Calculated properties

Cu₃Ag₃Sn₂Sb₂ (Pm) by GGA-PBEsol => Cu–neighbour distance averaged over the 10 closest atoms 2.876 Å
SC16 GaAs (Pa3̄), N dopant on an As site, 1 out of 16 by HSE06 hybrid DFT => computed E_LUMO − E_HOMO 0.000 eV